When Zr2NbMoCl2 in P4mm, tetragonal is calculated with vdW-DF3-opt2, the formation energy is -0.8 eV atom⁻¹.
We ran r²SCAN+rVV10 on Tl2PbI4 in Cmmm, orthorhombic and found that its net spin moment is 0.0 μ_B/atom.
We ran PBE on NaBaHg2Sn2 in P-6m2 and found that its ρ_calc is 7.45 g cm⁻³, its formation energy with respect to competing phases is 5 meV/atom, its cohesive energy is 2.03 eV atom⁻¹ and its density of states at the Fermi energy is 0.42 per eV per atom.
We ran r2SCAN on PdCuZn in Cmmm, orthorhombic and found that its ρ_calc is 9.86 g cm⁻³, its cohesive energy is 3.51 eV atom⁻¹ and its density of states at the Fermi energy is 0.255 per eV per atom.